{"formula": "(116)-oriented BeGa₂SnAs₄ surface", "sg": "I4̄2m", "xc": "r2SCAN", "surface energy [J m-2]": 0.89}
{"formula": "Ta2NbB2", "sg": "Cmmm", "case": "(010) surface", "xc": "r2SCAN", "surface energy [J m-2]": 3.51}
{"formula": "(100)-oriented Li₂MgCd₄SiTe₈ surface", "sg": "I4̄m2", "xc": "r²SCAN+rVV10", "surface energy [J m-2]": 0.32}
{"formula": "Hg2Ta2O7", "sg": "Fd-3m", "case": "(111) surface", "xc": "r2SCAN", "surface energy [J m-2]": 1.12}
{"formula": "(022̄1)-oriented LaOs₃IrSb₁₂ surface", "sg": "R3̄", "xc": "r2SCAN", "remark": "may be polar", "surface energy [J m-2]": 1.04}
{"formula": "(010)-oriented Ga₂AlN₃ surface", "sg": "Imm2", "xc": "r2SCAN", "surface energy [J m-2]": 2.04}
{"formula": "(101̄4)-oriented CoAlO₃ surface", "sg": "R3c", "case": "non-spin-polarized", "xc": "r2SCAN", "remark": "may be polar", "surface energy [J m-2]": 2.62}
{"formula": "NbS", "sg": "P-6m2", "case": "(10-11) surface", "xc": "r2SCAN", "surface energy [J m-2]": 1.14}
{"formula": "Cd2Al2Te5", "sg": "C2", "case": "(12-3) surface", "xc": "r²SCAN+rVV10", "surface energy [J m-2]": 0.48}
{"formula": "(2̄11)-oriented Mg₈Ni₃Mn₂O₁₃ surface", "sg": "P1", "xc": "r²SCAN+U", "surface energy [J m-2]": 1.03}
{"formula": "BONH2", "sg": "P-1", "case": "(01-1) surface", "xc": "r²SCAN+rVV10", "surface energy [J m-2]": 0.20}
{"formula": "YNi4B", "sg": "P6/mmm", "case": "(11-22) surface, no spin", "xc": "PBEsol", "surface energy [J m-2]": 2.22}
{"formula": "Na4GaAlTa2O10", "sg": "Cc", "case": "(011) surface", "xc": "r2SCAN", "surface energy [J m-2]": 1.01}
{"formula": "RuS", "sg": "P63/mmc", "case": "(10-10) surface", "xc": "r2SCAN", "remark": "perhaps lowered by a distortion", "surface energy [J m-2]": 0.52}
{"formula": "(101)-oriented Ba₆SrBi₃F₈ surface", "sg": "P4/mmm", "xc": "PBEsol", "surface energy [J m-2]": 0.52}
{"formula": "(102̄)-oriented LiBa₄Ge₂ON₅ surface", "sg": "P1̄", "xc": "r2SCAN", "surface energy [J m-2]": 0.55}